Crystal & System & Functional & Remark & Result \\
\hline
polar Pca2_1 Hf0.5Zr0.5O2(001) slab between the Ti faces of two TiN(111) electrodes shorted together & 8 cation planes thick, ordered alloy, rock-salt TiN strained to fit the film, abrupt single-domain model, polarization counted from cubic fluorite, polarized from bottom to top, with one O vacancy between cation planes 2 and 3 from the bottom, on a site that is threefold in the bulk, one per 79 Å², neutral cell, planes counted from the interface that the polarization points away from & r2SCAN+rVV10 & not checked against measurements; the film became distorted at an interface & cation ⟨q_Bader⟩ in cation layer 7 2.54 e; cation ⟨q_Bader⟩ in cation layer 8 1.96 e \\
La,V-codoped polar orthorhombic HfO2 (Pca2₁) with 6.25% La and 6.25% V on the cation sites & stress-free, one quasi-random Hf28La2V2O64 cell & r2SCAN+rVV10 & - & unit-cell volume per cation site 33.92 Å^3; mean anion polar displacement (fluorite reference) 0.242 Å \\
sublimation 1/2 Hf2(C7H17N2O)2(OEt)6(s) → HfC13H32N2O4(g) (C7H17N2O has SMILES CN(C)CC([O-])CN(C)C) & molecular crystal, space group P-1, 2 formula units per primitive cell, hypothetical packing copied from the Ti analogue, an ordered model of a disordered crystal & r2SCAN-D4//rev-vdW-DF2 & the same calculation in rev-vdW-DF2 missed its lab check on differences between like compounds & sublimation energy at 0 K without ZPE 170.2 kJ mol⁻¹; heat of sublimation at 298 K (approximated as static energy − 2RT) 165.3 kJ mol⁻¹ \\
one Cl atom replacing one O atom in amorphous In-Ga-Zn oxide (In:Ga:Zn atomic ratio 4:2:3) & at an O site originally bonded to In at 2.10 Å, In at 2.11 Å, In at 2.18 Å & HSE06 (relaxed in HSE06) & a learned potential made the glass; not checked against measurements; one site in one model; may include the glass's own relaxation; includes a lasting rearrangement of the glass & Ec − ε(+1/−1) -0.88 eV \\
Co(0001) (clean surface) & W atom (in C4O4W; bonded to 4 C, and to 3 Co of the surface) of the adsorbed product of the step W(CO)5* → W(CO)4* + CO* (earlier: W(CO)6 dissociates at its bond to CO), coverage 1.19 per nm² & PBEsol ΔSCF on r2SCAN+rVV10 geometries & its lab check passed, but had no case like this; its calibration, in a metal, may not carry over; the product may have lower forms; less sure for a transition metal in a compound & W 4f7/2 binding energy (referenced to the Fermi level, calibrated to one measured line) 30.79 eV \\
Rh(acac)3* decomposition to Rh(CH3C(O)CHC(CH2)O)(acac)2* and H* over Rh(100) & acac: acetylacetonate & RPBE//rev-vdW-DF2 & the reactant is unbound in this method, so this means little & forward activation barrier from the adsorbed reactant 0.47 eV \\
amorphous phase of In-Ga-Zn-O with 2:1:3 cation stoichiometry & O atom (of a hydroxyl; neighbours Zn at 2.10 Å (which has 4 O), In at 2.24 Å (6 O), In at 2.30 Å (6 O); H at 0.984 Å; 0.98 Å from the defect) at interstitial H (charge +1; as a hydroxyl; nearest metals Zn at 2.4 Å, Zn at 2.4 Å, In at 2.5 Å, In at 2.6 Å and In at 2.7 Å), 1 eV broadening, energy scale calibrated to ZnO's measured peak & r2SCAN with a full core hole & not checked against measurements; a learned potential made the glass & O K-edge σ_abs at peak 1 of 2 1.15 Mb; O K-edge absorption cross section at the 2nd of 2 peaks 1.13 Mb \\
IrO3 adsorbed on the Ir (100) facet & - & rev-vdW-DF2 & this method missed its lab check; some starts fell apart, so it may be short-lived & E_ads (negative if bound) -3.94 eV; formation energy w.r.t. Ir(s) + H2O(g) + H2(g) 2.67 eV \\
gaseous Zr(vinyl)(NMe2)3 & name: tris(dimethylamido)(vinyl)zirconium & ωB97M-V//ωB97X-D3(BJ) & - & N 2p character of the orbital vacated on vertical ionization 66 %; H 1s character of the orbital vacated on vertical ionization 18 %; C 2p character of the orbital vacated on vertical ionization 7 %; Zr 4d character of the orbital vacated on vertical ionization 6 %; RMS radius of the orbital vacated by vertical ionization 1.8 Å \\
Ru substituting for Al at the coincidence interface of Al-terminated θ-CuAl2(001) with Ti(0001) & one solute atom per 1.08 nm², matched at 3:15 surface cells, rotated by 15°, Ti strained by 0.1% and -3.6% & r2SCAN & not checked against measurements; an idealized interface, with no sites tried inside the Ti; the partner has distorted; the host has moments that may be an artifact; the interface was relaxed in a higher electronic state; the conductor would break within itself first; the fracture surfaces are metastable & bulk-to-free-surface segregation energy of a substitutional solute, bulk CuAl2 to CuAl2 fracture surface (negative ⇒ segregation favoured) -0.32 eV \\
elementary step TaF5(ads) + H(ads) → TaF4(ads) + HF(ads) on Si-terminated TaSi2(10-12) at a precoverage of 13.8 H nm⁻² & 1.53 nm² cell & rev-vdW-DF2 & this method missed its lab check on clean surfaces' barriers; the surface itself rearranges; the barrier may be too high, as the path starts above the reactants' lowest state; the layer rearranges into a higher form than its reference, and a lower one may exist; the barrier may be too low, as DFT didn't follow the whole path; DFT didn't follow the whole path & transition-state energy relative to the separately adsorbed reactants 2.15 eV \\
β-Si3N4(0001) with 6.0 NH2 and 6.0 NH per nm² & reaction N-H* + W(NtBu)2(NMe2)2 → N-W(NtBu)(NHtBu)(NMe2)2* (addition across a double bond), 1.50 nm² cell & transition-state theory on HSE06-D3(BJ)//r2SCAN+rVV10 with a ωB97M-V cluster correction & not checked against measurements & log10 of the rate constant (s⁻¹) for reaction from the adsorbed state at 100 °C -12.2; log10 of the rate constant (s⁻¹) for reaction from the adsorbed state at 200 °C -6.9; log10 of the rate constant (s⁻¹) for reaction from the adsorbed state at 300 °C -3.5; log10 of the rate constant (s⁻¹) for reaction from the adsorbed state at 400 °C -1.1 \\